First-principles data

Cu/Ir(111) (single Cu adatom, 0.25 ML O) | r2SCAN+rVV10 (remark: the added element's arrangement is assumed) | distance to the closest Ir atom at the energetically most favorable site 2.50 angstrom | adsorption height at the most stable site, measured from the clean surface's topmost atom 0.78 angstrom | Bader charge at the most stable site 0.38 e | abs(ms) of the adatom from Hirshfeld partitioning, lowest-energy adsorption site 0.00 μB
amorphous InGaZnO4 cooled from the melt at 270 K/ps, H atom (neighbours Zn at 1.83 Å (which has 5 O), Ga at 2.04 Å (4 O); nearest O at 2.30 and 2.33 Å) with the most spin in its sphere at interstitial H (charge 0; as H on metal; nearest metals Zn at 1.8 Å, Ga at 2.0 Å, Zn at 2.7 Å, In at 3.1 Å and Ga at 3.1 Å) | LAK on r2SCAN geometries (remark: a learned potential made the glass; the structure isn't a minimum in HSE06; this form is never the stable one in HSE06) | s contribution to the local spin moment in the PAW sphere 0.257 electrons
a-InGaZnO (In:Ga:Zn = 5:1:6), Zn atom (bonded to 4 O; 3.15 Å from the defect) at an O vacancy (charge +2; the missing O was bonded to 2 In and 2 Zn; nearest metals Zn at 2.3 Å, In at 2.4 Å, Zn at 2.5 Å, In at 2.6 Å and Zn at 3.0 Å) | r²SCAN (remark: not checked against measurements; a learned potential made the glass; without the cell's charged background, about 0.2 eV higher per unit of positive charge; with the core hole its sign may differ) | Zn 1s binding energy shift in the initial-state approximation, relative to the Zn mean in the pristine film 0.10 eV | ΔEB(Zn 1s, initial state) with respect to the same site in the defect-free cell 0.04 eV
cubic SrTiO3 (Pm-3m), interstitial Ta, in the growth that favours it most, with chemical potentials relative to the elements of 0 eV for Ta | r2SCAN with HSE06 band edges + a polaron self-interaction correction (remark: a lower state may be missing; not checked against measurements) | E_form at the VBM (q = +4) -6.68 eV
bare monoclinic HfO2(001), ordered monolayer of the phosphonic acid C18H39O3P (R-PO(OH)2 → RPO3H* + H*, R = octadecyl, H* on a surface anion), 3.79 molecules per nm², 1 per cell | r2SCAN+rVV10 on rev-vdW-DF2 geometries (remark: this kind of calculation missed its lab check; such changes were mostly too negative) | work function shift ΔΦ on coating (vacuum-level step, excluding band bending) -1.54 eV
the reaction AlH(iPr-amd)* → AlH* + iPr-amd* on Al/Co-terminated CoAl(110), iPr-amd: N,N'-diisopropylacetamidinate | harmonic transition-state theory on rev-vdW-DF2 (remark: this method missed its lab check on barriers; a much lower path may exist; DFT didn't follow the whole path) | log₁₀ of the forward rate constant kf (s⁻¹) at 200 °C -14.8 | log₁₀ of the forward rate constant kf (s⁻¹) at 300 °C -10.4 | log₁₀ of the forward rate constant kf (s⁻¹) at 400 °C -7.4 | 300 °C reverse rate constant per site at unit coverages, log10(k/s⁻¹) 1.4
pristine Co(0001), C atom (in C4H10Al; bonded to 2 H, C and Al; C-C 1.53 Å, C-Al 2.03 Å) of reacted AlEt3 (split into C4H10Al (on Co) and C2H5 (on Co)), adsorbate coverage of 1.19 per nm² | RPBE ΔSCF on r2SCAN+rVV10 geometries (remark: its lab check passed, but had no case like this; other products may be lower) | binding energy Eb of the carbon 1s level with respect to the Fermi energy after calibration to one experimental line 283.28 eV
SiMe2Cl2 adsorbed on bare TiN(100), molecularly adsorbed at 0.86 per nm² | r2SCAN+rVV10 (remark: partly dissociated, with a bond stretched by over 18%; at best metastable, as a reacted form is lower in r2SCAN+rVV10) | length of the shortest adsorbate-to-surface Cl-Ti bond 2.51 angstrom | length of the shortest adsorbate-to-surface Si-N bond 1.75 angstrom | maximum change in Si–Cl bond length upon adsorption 0.371 angstrom | maximum change in Si–C bond length upon adsorption 0.034 angstrom
uncovered W(110) vs. NH2/NH-terminated amorphous Si3N4 (4.3 and 4.3 per nm² respectively), initial uptake of dicarbonyl(methylcyclopentadienyl)(nitrosyl)molybdenum after the inhibitor (dimethylamino)trimethylsilane (100 Pa; a full layer wherever it stays), gas-phase precursor at a pressure of 10 Pa | transition-state theory on rev-vdW-DF2//r2SCAN+rVV10 (no better than guessing on published processes) (remark: this method missed its lab check on sticking probabilities; first steps on ideal surfaces, not a film's selectivity; one patch of a glass that a learned potential made; the slab has a lower form; this approach missed its lab check on selectivity; uptake on W(110) is rough) | log10(R_W(110)/R_Si3N4) for uptake at 150 °C 2.9 | log10(R_W(110)/R_Si3N4) for uptake at 250 °C 2.3 | log10(R_W(110)/R_Si3N4) for uptake at 350 °C 1.9
reaction of adsorbed Mo(NH)Cl4 with adsorbed H to produce adsorbed Mo(NH)Cl3 and HCl on the Mo/N-terminated (001) surface of β-Mo2N | harmonic transition-state theory on r2SCAN+rVV10//rev-vdW-DF2 (remark: the same calculation in rev-vdW-DF2 missed its lab check on barriers; the program warned about an electronic state; close to its periodic image, so may depend on the cell's size; only an estimate, as no saddle converged) | 300 °C reverse rate constant per site at unit coverages, log10(k/s⁻¹) -2.9
gaseous ZnH2⁺, doublet, cation of: zinc dihydride | ωB97X-D3(BJ) | r(Zn-H) (center to ligand) 1.633 angstrom | θ_H-Zn-H 132 degrees
bare Ru(0001) surface, band of the antisymmetric deformation of CH3 bonded to N (the lower in wavenumber of 2 such; 2 modes per cell) at the reacting site before the step NMe2* + H* → HNMe2 (earlier: HNMe2 dissociates at a bond to H), slab model with a cell area of 1.0 nm² | r2SCAN+rVV10 (remark: not checked against measurements) | IR intensity per cell from the dynamic dipole normal to the surface 0.4 km/mol
a Si dangling bond (backed by three O) near the interface of SiO2 on the polar faces of 4H-SiC, 4.6 Å into the amorphous SiO2 from interface 1, the Si face, (0001), of 4H-SiC against SiO2, total charge 0, reaction: Si-H + NH3 → Si-NH2 + H2 | HISS (remark: one path at one site in one model; an end point may not be fully relaxed; more than one step, with one saddle converged; the path dips below its start; not checked against measurements) | forward energy barrier 2.12 eV
fluorinated (111) surface of cubic bixbyite In2O3, 3.4 F atoms/nm², ligand transfer F* + BCl3 → Cl* + BFCl2, which hands Cl to a top In atom (originally bonded to 3 O and 3 F), in-plane supercell area: 1.78 nm2 | transition-state theory on rev-vdW-DF2//r2SCAN+rVV10 (remark: r2SCAN+rVV10 missed its lab check on barriers; a higher saddle may lie on the way; a lower path may exist; the barrier may be largely the molecule's release from another site) | log10 r (r in s⁻¹ per free site) from the gas phase at 1 Torr, 350 °C 1.1 | log10 of the unimolecular rate constant in s⁻¹ at 150 °C, adsorbed state to transition state -2.9 | log10 of the unimolecular rate constant in s⁻¹ at 250 °C, adsorbed state to transition state 0.2 | log10 of the unimolecular rate constant in s⁻¹ at 350 °C, adsorbed state to transition state 2.3
a-InGaZnO (In:Ga:Zn = 2:1:2), Ga atom (with a share of the trapped electrons; neighbours O at 1.90, 1.93, 1.93 and 2.11 Å; nearest metal Zn at 2.52 Å; 1.67 Å from the defect) at an O vacancy (charge 0; the missing O was bonded to 1 In, 1 Ga and 2 Zn; nearest metals Zn at 1.5 Å, Ga at 1.7 Å, In at 1.9 Å, Zn at 2.6 Å and Zn at 3.6 Å) | HSE06 on r2SCAN geometries (remark: such values missed their lab check; a learned potential made the glass) | ⁷¹Ga NMR quadrupolar coupling parameter C_Q 12.1 MHz | EFG asymmetry parameter η 0.77
Hf0.5Zr0.5O2:Ca (6.25 cat%) in the monoclinic P21/c phase with compensating V_O on 3.12% of sites, stress-free, Hf15Zr15Ca2O62 SQS supercell, one configuration | LDA (remark: not checked against measurements) | average ion-clamped dielectric constant ε∞ 4.99